{"formula": "elementary step B2* → 2B* on the Ru(0001) surface", "xc": "harmonic transition-state theory on rev-vdW-DF2", "remark": "this method missed its lab check on barriers", "log10(kf/s⁻¹) at 200 °C": 6.2, "log10(kf/s⁻¹) at 300 °C": 7.4, "log10(kf/s⁻¹) at 400 °C": 8.3, "log10(k_rev/s⁻¹) at 300 °C, per site at unit coverages": 8.0}